Computed values

Q: What does r2SCAN+rVV10 give for a surface Ru atom (bonded to 9 Ru, and to O of the adsorbate; 0.1 Å above the adsorbate-free surface's top heavy atom; one of 2 alike) beside intact adsorbed 2,2,6,6-tetramethyl-3,5-heptanedione (enol) on bare Ru(0001) (coverage 0.63 per nm²)?
A: The shortest bond length Ru-Ru is 2.61 Å, the longest bond length Ru-Ru is 2.75 Å and the bond length Ru-O (to the adsorbate) is 2.31 Å.